Computed values

According to r²SCAN, orthorhombic V5Si (vanadium silicide) (space group Cmmm) has a log moment slope with log volume of 12.8 and a hydrostatic bulk modulus of 184 GPa. According to r²SCAN, monoclinic V-Al compound V5Al8 (space group Cm) has a net magnetic moment of 0.05 μB/atom. According to HSE06, TlMnSbS3 (space group P21/m) has a theoretical band gap of 1.94 eV. At the r²SCAN level, orthorhombic InAlSe3 (indium aluminum selenide) (space group Cmc21) shows a r2SCAN gap without the coupling of 1.63 eV.